Simulation summary

Calculations on a Be contact on c-BN(001) with DFT (r2SCAN) yield an interfacial energy of 2.16 J m-2.
With DFT (r2SCAN), we obtain for a ZrGe₂ contact on InGaAs₂(001) an interfacial energy of -0.19 J m-2.